Simulation summary

rhombohedral Co(IO3)3 (No. 148) by r2SCAN+rVV10 => magnetic moment 0.00 μB/atom